Task: estimate the r²SCAN result for SrN2 (strontium diazenide) (#205).
Answer: magnetic moment 0.00 μB/atom

Q: What does r²SCAN give for CuNbO4 (#74)?
A: The formation energy is -1.84 eV/atom.

Q: What does r²SCAN give for Fe3Sn7 (#229)?
A: The density is 7.90 g/cm³, the energy above competing phases is 228 meV/atom, the cohesive energy is 3.45 eV/atom and the states at Fermi level is 0.62 per eV per atom.

Q: What does r²SCAN give for AgGeF3 (#160)?
A: The volume is 16.9 Å³/atom.